First-principles data

At the HSE level, O_i near the a-Al2O3/a-InGaZn4O7 interface (depth 6.7 Å in amorphous InGaZn4O7 measured from interface 1, 2 O bonds in the +2 charge state, 1 Ga + 1 In + 2 Zn bonds in the -2 charge state) (remark: one site in one model; a metastable level; the glass itself may hold the carrier; this method missed its lab check) shows a transition level above valence band of amorphous Al2O3 (+1/0) of 0.51 eV, a transition level below conduction band of amorphous Al2O3 (+1/0) of 4.93 eV, a transition level above valence band of amorphous InGaZn4O7 (0/-1) of 2.09 eV, a transition level below conduction band of amorphous InGaZn4O7 (0/-1) of 0.38 eV, a transition level above valence band of amorphous Al2O3 (0/-1) of 1.75 eV and a transition level below conduction band of amorphous Al2O3 (0/-1) of 3.68 eV.

According to HSE, the Na-B pair (Na_i–B_Si) in α-quartz SiO2 (space group P3_221, trigonal) (charge -1, spin 1/2, about C1 symmetry, nucleus: B with 4 O at 1.44 to 1.51 Å, part of the defect, 5.3 Å from the atom with the most spin) (remark: this charge is never the stable one; in a test radical the isotropic part was over 25% off the all-electron value) has a principal ¹¹B hyperfine value (smallest in size) of -0.06 MHz, a principal ¹¹B hyperfine value (middle in size) of -0.13 MHz, a principal ¹¹B hyperfine value (largest in size) of 0.34 MHz and a core-polarization part of the isotropic ¹¹B hyperfine coupling of 0.01 MHz.